First-principles data

substitutional N on the O site in amorphous Ga-Zn-O (Ga:Zn = 1:1); HSE06 (relaxed in HSE06) (remark: a learned potential made the glass; not checked against measurements, and a related check on crystals missed); standard deviation over sites of the effective correlation energy U: 0.36 eV